{"formula": "Ag2CuFeF7", "sg": "C2/c", "case": "(20-1) surface, ending in half a plane of F over F and F, from the bulk band edges", "xc": "r2SCAN+U", "IP [eV]": 6.45}
{"formula": "theta-Al2O3", "sg": "C2/m", "case": "Mg on Al's site next to a vacancy of Al", "xc": "HSE06", "remark": "Mg_Al–v_Al(-3) may not be converged; Mg_Al–v_Al can rearrange into a lower defect", "charge-state transition level (-2/-3) referenced to the VBM [eV]": 2.16, "charge-state transition level (-2/-3) under the CBM [eV]": 4.41}
{"formula": "AsTeS3", "sg": "P21/c", "case": "(021) surface, ending in S over S and As2S, from the bulk band edges", "xc": "r2SCAN+rVV10", "IP [eV]": 5.23}
{"formula": "BN", "case": "Be migration by the interstitial mechanism, zinc-blende, charge +2", "xc": "r²SCAN", "remark": "this method missed its lab check", "3D migration barrier [eV]": 1.92}
{"formula": "calcium zirconate", "sg": "R-3c", "case": "(10-11) slab, outermost layer O, subsurface Zr, from the bulk band edges", "xc": "HSE06", "IP [eV]": 7.61}
{"formula": "Rh2BaGe2", "sg": "I4/mmm", "case": "neutral Ge vacancy, Ge-rich", "xc": "r²SCAN", "ΔE_f [eV]": 2.79}
{"formula": "zirconium trisulfide", "sg": "Cmcm", "case": "(170) slab, outermost layer S, subsurface S, Zr, S, S, S, S, Zr, S and Zr", "xc": "r2SCAN+rVV10", "mean of the two principal surface stresses (tension positive) [N/m]": 0.2}
{"formula": "monoclinic zirconium dioxide", "case": "complex of a substitutional Si impurity at the Zr site and a substitutional Ge impurity at the Zr site", "xc": "HSE06", "charge-state transition level (+1/0) referenced to the VBM [eV]": 0.84, "charge-state transition level (+1/0) under the CBM [eV]": 4.37, "charge-state transition level (0/-2) referenced to the VBM [eV]": 3.63, "charge-state transition level (0/-2) under the CBM [eV]": 1.58}
{"formula": "Ca3In2As4", "sg": "Pnnm", "case": "interstitial As", "xc": "r2SCAN+rVV10 with HSE06 band edges", "remark": "further charges may be stable", "charge-state transition level (+1/-1) referenced to the VBM [eV]": 0.33, "charge-state transition level (+1/-1) under the CBM [eV]": 0.55}
{"formula": "MoMg3N4", "sg": "Pmn21", "case": "substitutional Li impurity at the Mg site, Wyckoff 2a, (x, y, z) = (0, 0.16, 0), μ_i fixed by the compound's decomposition products", "xc": "r2SCAN with HSE06 band edges", "remark": "further charges may be stable", "defect formation energy at the valence band maximum (q = 0) [eV]": 2.64, "defect formation energy at the valence band maximum (q = -1) [eV]": 3.44}
{"formula": "gallium iodate", "sg": "P63", "case": "substitutional Mg impurity at the Ga site", "xc": "r2SCAN with HSE06 band edges", "luminescence band width at room temperature for capture of an electron by the defect with charge 0 [eV]": 0.72}
{"formula": "calcium orthovanadate", "sg": "C2/m", "case": "(201) slab, outermost layer O, subsurface 2 O, from the bulk band edges", "xc": "HSE06", "electron affinity [eV]": 2.88}
{"formula": "As2S3O12", "sg": "P21/c", "case": "(010) slab, outermost layer O (out of AsO3), subsurface SO (out of SO4), O (out of SO3), AsO2 (out of AsO3), half a layer of As2O2, O (out of AsO3), SO, SO2 (out of SO3), 3 O (out of SO4), SO4, SO3, SO, AsO2 (out of AsO3) and As2O2", "xc": "r2SCAN+rVV10", "mean of the two principal surface stresses (tension positive) [N/m]": -0.2}
{"formula": "Ga3PdEu", "sg": "Cmcm", "case": "(001) slab, outermost layer half a layer of Ga, subsurface EuPdGa", "xc": "r²SCAN", "μ_loc (topmost Eu atoms) [μ_B]": 6.83}
{"formula": "YCuP2", "sg": "P4/nmm", "case": "(001) surface, ending in half a plane of P over Y", "xc": "r²SCAN", "WF [eV]": 5.27}
{"formula": "molybdenum ditelluride", "sg": "P-6m2", "case": "substitutional Ta impurity at the Mo site, 2h site at (1/3, 2/3, 0.32)", "xc": "r2SCAN+rVV10 with HSE06 band edges", "zero-phonon line energy E_ZPL for capture of an electron by the defect with charge 0 [eV]": 0.94, "Franck-Condon shift d_FC for capture of an electron by a center of charge 0 [eV]": 0.03, "free-to-bound emission peak (radiative electron capture, initial q = 0) [eV]": 0.92, "luminescence band width at room temperature for capture of an electron by the defect with charge 0 [eV]": 0.09}